First-principles data

At the r2SCAN+rVV10 level, Sc6Ge5Se18 (P-3m1) shows a volume per atom of 24.7 Å³/atom.
According to r2SCAN+rVV10, ScSbO₄ (No. 14) has an effective mass of electrons of 0.50 m0.
At the r²SCAN level, TiTc (No. 221) shows a shear modulus of elasticity of 74 GPa and an E of 200 GPa.
According to r²SCAN, La₂Ti₃O₉ (No. 10) has a volume per atom of 12.5 Å³/atom.
At the r2SCAN+rVV10 level, Ca₅Te₃ (No. 139) shows a calculated band gap of 0.00 eV.
At the r²SCAN level, Ni₈Cu (No. 71) shows a density ρ of 9.28 g/cm3, a formation energy ΔE_cp relative to the most competing phases of 22 meV per atom, a cohesive energy E_c of 4.53 eV atom⁻¹ and a DOS(E_F) of 1.09 per eV per atom.
According to HSEsol, Pb₄Pt₃Sn₅O₂₄ (No. 3) has a magnetization M of 0.00 Bohr magnetons per atom.
At the r²SCAN level, ordered Mg₀.₂Cd₀.₈O (No. 12) shows a volume per atom of 12.3 Å³/atom.